Calculated properties

We ran TASK on a regular As-As bond with added NH near the interface of Al2O3 on As-terminated In0.5Ga0.5As(001) (1.2 Å into the In0.5Ga0.5As from its upper (001) interface with Al2O3, arsenic-terminated (interface 1)) (remark: one site in one model; shallow levels aren't counted; a lower structure may be missing; includes a wider rearrangement of the stack) and found that its q (E_VBM ≤ EF ≤ E_CBM, In0.5Ga0.5As) is 0.00 e.